Computed values

iridium oxide IrO$_2$ (P4$_2$/mnm), vacancy-mediated Fe diffusion, on Ir's site, paired with a vacancy of Ir | optB86b-vdW on r²SCAN geometries (remark: the same calculation in r2SCAN missed its lab check; a saddle isn't fully relaxed; a lower path may be missing) | activation energy of diffusion at a fixed vacancy concentration 3.88 eV
cobalt silicide CoSi$_2$ (Fm$\bar{3}$m), vacancy-mediated Pt diffusion, starting from Pt on Si's site and a vacancy of Si, whose lowest pair has Pt moved to Co's site | DFT-r2SCAN (remark: this method missed its lab check; a structure wasn't relaxed in its final electronic state; an upper bound) | activation energy of diffusion at a fixed vacancy concentration 1.15 eV